Computed values

| Crystal | Symmetry | System | Method | Result |
|---|---|---|---|---|
| PdCs₂As₂ | Cmcm | - | PBEsol | cell volume per atom 32.9 A^3/atom |
| BaFe2HfO6 | R3 | -2% biaxial strain in the (10-10) plane | SevenNet-l3i5 (machine-learned potential) | cell volume per atom 12.6 A^3/atom |
| MoSnS₃Se | P3m1 | at 6 GPa | rVV10 | lattice parameter along the a axis 3.498 Å; c-axis lattice parameter 11.16 Å; crystallographic density Dx 5.475 g/cm3; ⟨dNN⟩ 2.527 Å; min. S–1NN distance 2.472 Å; longest S bond length in the first coordination shell 2.543 Å |
| NbMo3Se2Te6 | Cm | - | rev-vdW-DF2 | crystallographic density Dx 7.372 g/cm3; ⟨dNN⟩ 2.650 Å; lattice parameter along the a axis 28.11 Å; b-axis lattice constant 3.511 Å; c-axis lattice parameter 6.081 Å; lattice parameter β (conventional cell) 101.7 degrees |